With r²SCAN+rVV10, we obtain for C20H14 in P21 an energy above hull (E_hull) of 222 meV per atom, an atomisation energy per atom of 5.41 eV atom⁻¹ and a crystal density of 1.32 g/cm³. With r2SCAN meta-GGA, we obtain for YFeNi in Imma an ε2^inter(3 eV) of 15 and an ε2^inter(5 eV) of 7.0. Calculations on AuHf6As2 in P-62m with r2SCAN meta-GGA yield a reflectance at 450 nm of 49 %, a reflectance at 550 nm of 53 %, a reflectance at 633 nm of 56 % and a reflectance at 650 nm of 57 %. Calculations on LaAu4Al4 in P42/nmc with r2SCAN meta-GGA yield a width of the hyperbolic frequency range of 0.00 eV and an avg. Im ε_inter for λ from 800 to 2500 nm of 42. Calculations on C8HN4O2Rb in P2_1/c with r²SCAN+rVV10 yield a distance between the nearest nitrogen and hydrogen atoms of 1.02 Å, a distance between the nearest carbon and nitrogen atoms of 1.16 Å, a distance between the nearest carbon and oxygen atoms of 1.22 Å, a distance between nearest carbon atoms of 1.39 Å and a distance between the nearest rubidium and oxygen atoms of 2.91 Å. With r2SCAN meta-GGA, we obtain for NiRuIr4 in Pmmm a largest sphere-integrated spin magnetic moment of 0.28 μB. Calculations on CoMnO4 in C2/c with HSE06 hybrid DFT yield a theoretical energy gap of 2.5 eV. Calculations on LaCa3Sr2Te6 in C2/m with r²SCAN+rVV10 yield a modulus of rigidity (G) of 26.0 GPa, a Young's modulus E of 64.8 GPa, a Poisson coefficient of 0.25, a crystal density of 4.93 g/cm³, a modulus of hydrostatic compression of 42.7 GPa and an elastic anisotropy index Aᵁ of 1.2.